An O-site vacancy (V_O) in BaMgO2 (space group Cmcm, orthorhombic) (site 4a at 0 0 0, in the growth that favours it most) was studied in r2SCAN with HSE06 band edges (remark: further charges may be stable), where its ΔHf (EF = E_VBM + Eg/2) equals 0.01 eV.
I-site Se (Se_I) in I3Rb (space group Pnma, orthorhombic) (site 4c at 0.13 0.25 0.54, in equilibrium with the phases into which the crystal would decompose) was studied in r2SCAN+rVV10 with HSE06 band edges, where its ΔHf (EF = E_VBM + Eg/2) equals 0.75 eV.
Within r2SCAN with HSE06 band edges, an Au-site vacancy (V_Au) in Au2BaO8Sr4 (space group I4/mmm, tetragonal) (in the growth that favours it most) is found to have a ΔHf (EF = E_VBM + Eg/2) of 4.34 eV.
Bi-site Pb (Pb_Bi) in Ba2BiInS5 (space group Cmc21, orthorhombic) (in the growth that favours it most) was studied in r2SCAN+rVV10 with HSE06 band edges, where its ΔHf (EF = E_VBM + Eg/2) equals 0.04 eV.
Within r2SCAN+rVV10 with HSE06 band edges, Ga vacancy in Ga2Te3 (space group Cc) (site 4a at 0 0.09 0, in the growth that favours it most) is found to have a ΔHf (EF = E_VBM + Eg/2) of 0.75 eV.
Na-site Mg (Mg_Na) in antifluorite Na2Se (in the growth that favours it most) was studied in r2SCAN+rVV10 with HSE06 band edges, where its ΔHf (EF = E_VBM + Eg/2) equals -0.62 eV.
O-site F (F_O) in titanite-type CaGe2O5 (space group C2/c, monoclinic) (site 4e at 0 0.07 0.25, in the growth that favours it most) was studied in r2SCAN with HSE06 band edges, where its ΔHf (EF = E_VBM + Eg/2) equals -0.06 eV.
F-site O (O_F) in F3Y (space group P63/m, hexagonal) (in the growth that favours it most) was studied in r2SCAN with HSE06 band edges, where its ΔHf (EF = E_VBM + Eg/2) equals 0.82 eV.
Within r2SCAN with HSE06 band edges, Fe on Bi's site in epsilon-Bi2O3 (space group Pccn) (in the growth that favours it most) is found to have a ΔHf (EF = E_VBM + Eg/2) of 1.57 eV.
A Se-site vacancy (V_Se) in MgPS2Se (space group C2/m, monoclinic) (in the growth that favours it most) was studied in r2SCAN+rVV10 with HSE06 band edges (remark: further charges may be stable), where its ΔHf (EF = E_VBM + Eg/2) equals 1.02 eV.
La-site Mg (Mg_La) in LaO6PdSb (space group P312, trigonal) (in equilibrium with the phases into which the crystal would decompose) was studied in r2SCAN with HSE06 band edges (remark: further charges may be stable), where its ΔHf (EF = E_VBM + Eg/2) equals 2.42 eV.
Within r2SCAN with HSE06 band edges, O vacancy in BaSbO(BO3) (space group Pnma) (site 4c at 0.41 0.25 0.58, in the growth that favours it most) (remark: further charges may be stable) is found to have a ΔHf (EF = E_VBM + Eg/2) of 1.23 eV.
Mg-site Cr (Cr_Mg) in CdMg4S5 (space group I-4m2, tetragonal) (site 4e at 0 0 0.4, in the growth that favours it most) was studied in r2SCAN with HSE06 band edges, where its ΔHf (EF = E_VBM + Eg/2) equals 0.95 eV.
In-site Zn (Zn_In) in CuInMgTe3 (space group Cm, monoclinic) (in the growth that favours it most) was studied in r2SCAN+rVV10 with HSE06 band edges, where its ΔHf (EF = E_VBM + Eg/2) equals 0.00 eV.
Within r2SCAN with HSE06 band edges, a Na-on-Pb antisite defect (Na_Pb) in B5NaO9Pb (space group P21/c, monoclinic) (in the growth that favours it most) (remark: further charges may be stable) is found to have a ΔHf (EF = E_VBM + Eg/2) of 0.06 eV.
Within r2SCAN with HSE06 band edges, a C-site vacancy (V_C) in Al4C4Si (space group P63mc, hexagonal) (site 2b at 1/3 2/3 0.98, in the growth that favours it most) (remark: further charges may be stable) is found to have a ΔHf (EF = E_VBM + Eg/2) of 1.07 eV.